crystal; space group; system; theory; remark; me* [m_0]
Sr4PbS5; I4/m; -; DFT-PBEsol; doubtful; 0.44
Ba2CaAg2S4; C2/m; -; SOGGA; -; 0.28
InTaOBr4; C2; -; DFT-HSE06; -; 0.71
Al3B5N5P3; Cm; freestanding sheet, 2 layers; HSE06+D3(BJ); -; 0.60
Sn2PtSe6; P-31m; -; r²SCAN+rVV10; -; 0.49
W2SeTe3; P2/m; -; DFT-HSE06; -; 0.45
BeZn3Se2S2; Cmm2; -; OFR2; -; 0.20
CsInBr2; C2/c; -; LAK; -; 0.67
BaSrW2O8; I-4; -; DFT-r2SCAN; doubtful; 2.09
Sn2TeS6; P-31m; -; DFT (LDA); -; 0.69
SnTeS4; C2/m; sheet, 2 layers; r²SCAN+D3(BJ)-ATM+SOC; doubtful; 0.41
MgS; Cmc2_1; -; LAK; -; 0.29
CaCu2GeS4; I-42m; -; DFT-r2SCAN; doubtful; 0.74
Cs3Ag3AsP; R3m; -; PBEsol+D3(BJ); doubtful; 0.42
Li3YAs2; P-3m1; -; DFT-HSE06; -; 0.32
Cu2SnCl6; R3; -; rVV10; -; 0.30
SrTeH6; C2/m; -; DFT-PBEsol; doubtful; 0.27
YScNb2O8; P2; -; mBJ; doubtful; 2.71
ZrBrCl; R3m; sheet, 3 layers; HSE06+D3(BJ); -; 0.79
Zr2MoW3O16; P1; -; DFT-PBEsol; -; 1.34
Pb2ClF5; I4mm; -; DFT (LDA); -; 0.49
SrAl2S4; I422; -; DFT-HSE06; -; 0.54
Cs4Pb2Cl4I3Br; Amm2; -; LAK; -; 0.36
CaSb2O4; C2/m; freestanding sheet, 1 layer; r²SCAN+rVV10; doubtful; 1.35
Ga4SeS3; C2/m; -; r²SCAN+D3(BJ)-ATM; -; 0.24
Ge3As2P; C2/m; -; rev-vdW-DF2; doubtful: the gap is so narrow that the bands may be inverted; 0.14
CsYCdBr6; P312; -; DFT-r2SCAN; -; 0.72
InPS2Se2; C2; -; DFT-r2SCAN; -; 0.87
BaH2TeO2F4; Pmn2_1; -; r²SCAN+D3(BJ)-ATM; doubtful; 2.31
Mg2Ge3O8; C2/m; -; MS2; -; 0.32
RbCdSbBr5Cl; P1; -; DFT-PBEsol; doubtful; 1.06
AlGa2Si3P3; Cm; -; DFT-PBEsol; doubtful; 0.32